With r2SCAN+rVV10, we obtain for CuAl2Cl7 [C2] a volume of 24.2 Å³/atom.